Computed values

LiPZr2O6 (No. 123); MACE-MPA-0 (machine-learned potential); ΔH_f -2.00 eV per atom
molybdenum ditelluride, freestanding sheet; WC; ΔH_f -0.21 eV per atom
yttrium niobate (No. 13), started as P2/c; PBE (remark: doubtful: it includes the strain energy of another functional's geometry); ΔH_f -3.16 eV per atom
TiWAl2Co2 (No. 44); RPBE (remark: doubtful: it includes the strain energy of another functional's geometry); ΔH_f -0.28 eV per atom
Cd3B2Pb3C2 (No. 187); PBE; ΔH_f 1.14 eV per atom
BaSrHfNbO6 (F-43m); SCAN (remark: doubtful: it includes the strain energy of another functional's geometry); ΔH_f -3.37 eV per atom
Pr2NiTiO6 (No. 225); r2SCAN (remark: doubtful: it includes the strain energy of another functional's geometry); ΔH_f -3.02 eV per atom
In3PAs2 (No. 20); r2SCAN+rVV10 (remark: doubtful: it includes the strain energy of another functional's geometry); ΔH_f -0.35 eV per atom